Simulation summary

crystal & case & theory & remark & lowest Hirshfeld spin population on one Br atom & highest Hirshfeld spin population on one Br atom \\
\hline
gaseous CClBr3⁺ & doublet, rearranged, cation of: tribromochloromethane & ωB97X-D3(BJ) & the ion is at best metastable & 0.00 & 0.49 \\